Computed values

At the r2SCAN+rVV10 with HSE06 band edges level, trigonal Se(10-10) on an orthorhombic Si2N2O(100) substrate, lattice match 4 shows a valence offset (film less substrate) of 2.72 eV and a conduction offset (film less substrate) of -2.35 eV.
According to r2SCAN+rVV10 with HSE06 band edges, Ru(0001) on top of ZrO2(−111) (baddeleyite structure) has an electron barrier of 1.75 eV.
At the r2SCAN+rVV10 with HSE06 band edges level, P-3m1 Ge2As2Te5(0001) on P63/mmc MoS2(0001) shows a valence offset (film less substrate) of 0.663 eV and a conduction offset (film less substrate) of -0.332 eV.
At the r2SCAN+rVV10 level, cubic NdN(100) on top of monoclinic TaON(100) shows a work of separation of 1.53 J/m², a shortest distance across of 2.51 Å and an interface dipole of -1.42 eV.